FrCrN2 (Fd-3m), Mn_{Cr}, 1 in 8
functional: rMS-RPBEl
remark: doubtful: it includes the strain energy of another functional's geometry
substitutional energy: 0.6 eV

Mg2GeSiO6 (P2_1/c)
functional: PBEsol+D3(BJ)
remark: doubtful: it includes the strain energy of another functional's geometry
formation enthalpy: -2.5 eV per atom